Simulation summary

| Crystal | Case | Theory | WBO(Ge–Cl) | Ge-OH bond order (Wiberg) |
|---|---|---|---|---|
| aqueous [GeCl3(OH)3]²⁻ | octahedral, singlet | ωB97M-V/SMD//B3LYP-D4 with no outer waters | 0.52 | 0.62 |